According to r²SCAN, MoAlP (I4mm) has a colour CIELAB (L*) of 78, a colour CIELAB (a*) of -3, a colour CIELAB (b*) of -2 and a colour CIELAB (C*) of 3.
According to r²SCAN, Y4PtGa3 (Pmm2, No. 25) has a colour CIELAB (L*) of 75, a colour CIELAB (a*) of 0.00, a colour CIELAB (b*) of 12 and a colour CIELAB (C*) of 12.
According to r²SCAN, TaMnRuGa (F-43m, No. 216) has a colour CIELAB (L*) of 76, a colour CIELAB (a*) of -3, a colour CIELAB (b*) of 5 and a colour CIELAB (C*) of 6.
According to r²SCAN, SrPt4Zn8 (I4/mmm, No. 139) has a colour CIELAB (L*) of 84, a colour CIELAB (a*) of 1, a colour CIELAB (b*) of 13 and a colour CIELAB (C*) of 13.
According to r²SCAN, Sc3MgZn8 (P3m1, No. 156) has a colour CIELAB (L*) of 82, a colour CIELAB (a*) of 0.00, a colour CIELAB (b*) of 8 and a colour CIELAB (C*) of 8.
According to r²SCAN, Ca2Pd12Si7 (P-3, No. 147) has a colour CIELAB (L*) of 77, a colour CIELAB (a*) of 3, a colour CIELAB (b*) of 1 and a colour CIELAB (C*) of 3.
According to r²SCAN, Mg8IrIn2 (Immm, No. 71) has a colour CIELAB (L*) of 85, a colour CIELAB (a*) of -1, a colour CIELAB (b*) of -2 and a colour CIELAB (C*) of 2.
At the r²SCAN level, TiVC2 (P63/mmc, No. 194) shows a colour CIELAB (L*) of 79, a colour CIELAB (a*) of 1, a colour CIELAB (b*) of 10 and a colour CIELAB (C*) of 10.
According to r²SCAN, Pd8GeBi2 (C2/m, No. 12) has a colour CIELAB (L*) of 80, a colour CIELAB (a*) of 1, a colour CIELAB (b*) of 6 and a colour CIELAB (C*) of 6.
At the r²SCAN level, La2PdPtSn4 (Amm2, No. 38) shows a colour CIELAB (L*) of 75, a colour CIELAB (a*) of 2, a colour CIELAB (b*) of 0.00 and a colour CIELAB (C*) of 2.
According to r²SCAN, Ti2Ni2Pd2InAl (P-4m2, No. 115) has a colour CIELAB (L*) of 75, a colour CIELAB (a*) of 1, a colour CIELAB (b*) of -2 and a colour CIELAB (C*) of 2.
At the r²SCAN level, La2MgPd3As4 (P-4m2, No. 115) shows a colour CIELAB (L*) of 73, a colour CIELAB (a*) of 0.00, a colour CIELAB (b*) of -1 and a colour CIELAB (C*) of 1.
At the r²SCAN level, La2Pd6Si (Immm) shows a colour CIELAB (L*) of 74, a colour CIELAB (a*) of 2, a colour CIELAB (b*) of 4 and a colour CIELAB (C*) of 4.
According to r²SCAN, Sc2Pd9Ag (P4/mmm, No. 123) has a colour CIELAB (L*) of 80, a colour CIELAB (a*) of -5, a colour CIELAB (b*) of -6 and a colour CIELAB (C*) of 8.
According to r²SCAN, Y5Ir4Cu (P4/mmm, No. 123) has a colour CIELAB (L*) of 77, a colour CIELAB (a*) of 8, a colour CIELAB (b*) of 20 and a colour CIELAB (C*) of 22.
According to r²SCAN, V3Mo3Al2 (R32) has a colour CIELAB (L*) of 81, a colour CIELAB (a*) of 0.00, a colour CIELAB (b*) of 0.00 and a colour CIELAB (C*) of 0.00.